Calculated properties

Within PBEsol+U, ZnRhF₆ (R3̄, No. 148) is found to have an εs of 7.0.